Simulation summary

formula	case	method	result
stishovite (SiO2)	+2.25% shear strain between [001] and [110]	SevenNet-l3i5 (machine-learned potential)	strain energy Es 2.427 meV atom⁻¹; shearing stress 4.294 GPa
ordered Sn0.5Ge0.5S0.5Se0.5	two-dimensional structure, +2% biaxial strain in its plane	PBEsol	strain energy Es 5.605 meV atom⁻¹; average in-plane stress σ2D (+ tensile, − compressive) 1.042 N/m